According to transition-state theory on r²SCAN+rVV10, (cyclopentadienyl)tris(dimethylamido)hafnium adsorbed on a full inhibitor layer of benzotriazole (bound by benzotriazole + OH* → C6H4N3* + H2O; 2.1 per nm²), less one molecule per cell, on amorphous SiO2 with 4.1 OH per nm² (1.45 nm² cell) (remark: not checked against measurements; one patch of a glass that a learned potential made; the reference layer relaxed to a lower form; the slab has a lower form; with estimated vibrations) has an Arrhenius E_a for molecular desorption at 250 °C of 0.85 eV, a log10(ν_des / s⁻¹) for desorption of the intact molecule at 250 °C of 19.1, a 150 °C rate constant for desorption as the intact molecule, as log10(k/s⁻¹) of 9.0, a 250 °C rate constant for desorption as the intact molecule, as log10(k/s⁻¹) of 10.9 and a 350 °C rate constant for desorption as the intact molecule, as log10(k/s⁻¹) of 12.2.
According to LDA on rescaled PBEsol geometries, the step along [010] on the (100) surface of iridium (Fm-3m) (non-reconstructed (301) vicinal slab, 1 ML step height, 5.8 Å terrace width) (remark: the same calculation in r2SCAN+rVV10 missed its lab check) has a step energy per repeat unit along the edge of 590 meV and an E_step per unit length of 154.3 meV/Å.